Computed values

free-standing ZrO2 slab (parent phase: polar orthorhombic Pca21, orientation: (100), cation layers: 3), bulk polarization along c, pristine surfaces by r2SCAN+rVV10 (remark: not checked against measurements; it may have no barrier to the lower form; only metastable) → CN_eff (cation layer 1 from the higher-E_vac side) 4.8, CN_eff (cation layer 2 from the higher-E_vac side) 6.4, CN_eff (cation layer 3 from the higher-E_vac side) 4.8
cubic GaN (100) slab model (rock salt, Fm-3m, 8 cation layers, no substrate), 2 adsorbed HF per face in a 2×2 cell (36 Å²) by r2SCAN+rVV10 (remark: not checked against measurements; the film left that phase as it relaxed, and what it became depends on the search) → ECoN in cation layer 1 from the surface (mean of both sides) 3.9, ECoN in cation layer 2 from the surface (mean of both sides) 4.0, ECoN in cation layer 3 from the surface (mean of both sides) 4.0, ECoN in cation layer 4 from the surface (mean of both sides) 4.0